Simulation summary

Q: What does DFT (PBEsol) give for tetragonal Hf2BaSrO6 (space group P4/mmm, tetragonal)?
A: The volume is 14 Å³/atom.

Q: What does DFT (PBE) give for CoNiSSe (space group P-6m2) (4 + 4 superlattice)?
A: The calculated band gap is 0.0 eV.

Task: estimate the LDA (VWN) result for a freestanding sheet of CoBr2 (two layers, turned 180°, Br over a deeper Br).
Answer: magnetic moment 1.0 μB/atom

Q: What does DFT (r2SCAN) give for trigonal Hg2SSe (space group P3m1, trigonal) (remark: doubtful: it includes the strain energy of another functional's geometry)?
A: The formation energy is -0.3 eV/atom.

Task: estimate the DFT (LDA) result for NiCuAl (space group I4mm) (remark: doubtful: it includes the strain energy of another functional's geometry).
Answer: formation energy -0.3 eV/atom

Task: estimate the PET-OMat-S (machine-learned potential) result for tetragonal Hf2GeSiS2 (space group P-4m2, tetragonal).
Answer: elastic constant C44 77.74 GPa and highest zone-centre vibration of the computed cell 316.1 cm⁻¹

Q: What does PBE+D3(BJ) give for orthorhombic CdZnSeTe (space group Pmm2, orthorhombic) (1 + 1 superlattice)?
A: The volume is 29 Å³/atom.

Task: estimate the PBE+D3(BJ) result for monoclinic TiCl4 (space group P2/c, monoclinic).
Answer: calculated band gap 2.4 eV

Q: What does DFT (PBE) give for orthorhombic Al2SbAs (space group Pmm2, orthorhombic) (3 + 3 superlattice)?
A: The transverse speed of sound in a polycrystal is 2.932 km/s and the elastic Debye temperature is 324.2 K.

Q: What does PBE+D3(BJ) give for a sheet of BiAsSe2Te (two layers, parallel, Te over Bi) (remark: doubtful)?
A: The ionization potential is 5.7 eV.

Q: What does LDA (VWN) give for a freestanding sheet of In2Te3?
A: The density of states within about 0.2 eV of the Fermi level is 0.413 states/eV per atom.

Task: estimate the r²SCAN+D3(BJ) result for a freestanding sheet of GaInS2 (two layers, turned 180°, S over a hollow).
Answer: calculated band gap 1.9 eV

Measurements on AgCd (Pm-3m) find a band gap of 0 eV (metallic, no gap).
Task: estimate the DFT (PBE) result for hexagonal AgCd (space group P-6m2, hexagonal) (3 + 3 superlattice).
Answer: calculated band gap 0.0 eV

Task: estimate the PBE+D3(BJ) result for a sheet of TiTe2 (two layers, turned 180°, Te over a deeper Te).
Answer: lattice constant a 3.664 Å, mean distance to the nearest neighbour 2.751 Å, height between the outermost atoms 10.17 Å and spacing of the two layers' centres 6.636 Å

Task: estimate the hybrid DFT (HSE06) result for hexagonal SiSn (space group P-6m2, hexagonal).
Answer: calculated band gap 0.7 eV

Q: What does DFT (LDA) give for orthorhombic Co2CuGe2 (space group Pmma, orthorhombic)?
A: The magnetic moment is 0.0 μB/atom.

Q: What does HSE06@PBE give for a sheet of HgGeSe2?
A: The calculated smallest direct gap is 0.692 eV.

Q: What does DFT (PBE) give for a freestanding sheet of BiSnSbS4 (two layers, turned 180°, S over a deeper S) (remark: doubtful)?
A: The ionization potential is 5.7 eV.

Task: estimate the revPBE result for trigonal CuRu2 (space group P-3m1, trigonal).
Answer: density of states within about 0.4 eV of the Fermi level 1.036 states/eV per atom

Task: estimate the PET-OMAD-S (machine-learned potential) result for PtPdSiGe (space group Pc) (2 + 2 superlattice).
Answer: bulk modulus 156 GPa

Task: estimate the RPBE result for rhombohedral NbTaNaKO6 (space group R3, rhombohedral) (1 + 1 superlattice).
Answer: electron effective mass 0.61 m_e

Task: estimate the PBE+D3(BJ) result for a freestanding sheet of SnS2 (two layers, parallel, S over S).
Answer: lattice constant a 3.654 Å, mean distance to the nearest neighbour 2.579 Å, height between the outermost atoms 9.562 Å and spacing of the two layers' centres 6.593 Å

Task: estimate the PBE+D3(BJ) result for a sheet of VSSe (two layers, parallel, Se over S).
Answer: magnetic moment 0.2 μB/atom

Q: What does PBE+D3(BJ) give for hexagonal MoSTe (space group P6_3mc, hexagonal)?
A: The density is 6.981 g/cm³, the mean distance to the nearest neighbour is 2.515 Å, the lattice constant a is 3.317 Å, the lattice constant c is 12.76 Å and the mean distance from Mo to its 6 nearest neighbours is 2.565 Å.